{"compound": "Ca₂MgPbGe₂", "space_group": "P4̄m2, #115", "system": "P4̄m2 ordering, 67% unlike pairs", "method": "r2SCAN+SOC", "remark": "doubtful: it includes the strain energy of another functional's geometry", "E − E(P4̄m2 order, 100% unlike pairs) [meV per atom]": 21.93}